LAK predicts that hexagonal KO in P-62m, no. 189 has a formation enthalpy of -1.3 eV/atom. Experimentally, K2O2 (Cmce) has a formation enthalpy of -494.1 kJ/mol (298.15 K).